First-principles data

perovskite SrTiO3 with 4 Ba for Sr in 8 formula units, one quasi-random cell, (001) film at -3% biaxial strain, space group P42mc, pseudocubic axes a ≤ b by DFT (LDA) (remark: the same calculation in r2SCAN+rVV10 missed its lab check; for one orientation of the dopants; the cell is polar, so this may be a frozen ferroelectric's response; r2SCAN+rVV10 missed a lab check of how strain shifts anatase's soft mode; omits the quantum motion that keeps real SrTiO3 non-polar) -> soft-mode frequency along a 214 cm-1, soft-mode frequency along b 214 cm-1, soft-mode frequency along c 69 cm-1, soft-mode share of the ionic permittivity along a 0.54, soft-mode share of the ionic permittivity along b 0.54, soft-mode share of the ionic permittivity along c 0.12